| compound | symmetry | case | theory | remark | energy of substitution [eV] |
|---|---|---|---|---|---|
| In4AlPAs4 | I-4m2, no. 119 | Zn_In center (next to 2 As and 2 P), 1 in 12 | r2SCAN meta-GGA | - | 0.8 |
| Ge2Si | C2221 | P substituting for Ge (site 2 of 3), 1 in 32 | HSE06 hybrid DFT | doubtful: it includes the strain energy of another functional's geometry | 0.5 |
| TaOCl2Br | C2/m, no. 12 | S_Cl center (2-fold site), 1 in 12 | r2SCAN+rVV10 | - | 2.4 |
| In3PAsSb | P-4m2, no. 115 | Ge_In center (next to 2 As and 2 P), 1 in 12 | DFT-LDA | doubtful | 0.9 |
| ScF3 (scandium fluoride) | Pm-3m, no. 221 | Br_F center, 1 in 24 | DFT (PBEsol) | - | 3.6 |
| Ti3Sn | Pm-3m, no. 221 | Ce_Ti center, 1 in 24 | r2SCAN meta-GGA | - | 0.6 |
| CsCl-type ruthenium monosilicide | - | Pb_Si center, 1 in 16 | r2SCAN+SOC | - | 4.1 |
| bcc tungsten | - | Li_W center, 1 in 32 | PET-OMAD-S (machine-learned potential) | - | 1.7 |
| Ca2Rh4Sn3Sb | C222 | Bi substituting for Sn (4-fold site), 1 in 9 | optB88-vdW | doubtful: it includes the strain energy of another functional's geometry | 0.8 |
| KNaTl2Br4 | P2/m | Pb substituting for Tl (site 1 of 2), 1 in 8 | BLYP | doubtful: it includes the strain energy of another functional's geometry | 1.7 |
| In6GaPAs6 | Cm, no. 8 | S_As center (site 2 of 6), 1 in 18 | DFT (PBEsol) | doubtful | -0.4 |
| LaBiAl2O6 | Imm2 | Si substituting for Bi, 1 in 4 | BEEF-vdW | - | 0.0 |